First-principles data

The reaction [C3H3N2]H* + Hf(NMe2)4 → [C3H3N2]Hf(NMe2)3* + HNMe2 (Hf(NMe2)4 = tetrakis(dimethylamido)hafnium) at a full inhibitor layer of imidazole (bound by imidazole + OH* → C3H3N2* + H2O; 3.3 per nm²) on a-HfO2 with an OH site density of 6.7 sites/nm² (1.19 nm² slab cell, gas phase at 10 Pa) was studied in transition-state theory on r²SCAN+rVV10 (remark: not checked against measurements; one patch of a glass that a learned potential made; with estimated vibrations), where its log10 of the prefactor of the reaction from the adsorbed state in s⁻¹ (250 °C) equals 13.3.
The reaction HfCp(NMe2)3 → Hf(NMe2)3* + C5H5* (HfCp(NMe2)3 = (cyclopentadienyl)tris(dimethylamido)hafnium) on ruthenium (0001) surface with an ordered (2×2) oxygen adlayer in hcp hollows at 1/4 monolayer coverage (1.01 nm² slab cell, gas phase at 10 Pa) was studied in transition-state theory on r²SCAN+rVV10 (remark: this method missed its lab check on sticking probabilities; crowded by its periodic images; from a constrained structure, not a true saddle; the adsorbed molecule has a nearly broken bond; with estimated vibrations), where its log10 of the prefactor of the reaction from the adsorbed state in s⁻¹ (250 °C) equals 13.0 and its log10 of the rate constant of the reaction from the adsorbed state in s⁻¹ (250 °C) equals 5.8.